Computed values

compound; space group; method; E_f [eV atom⁻¹]
Sr3ScZn4; P4/mmm; r2SCAN; -0.2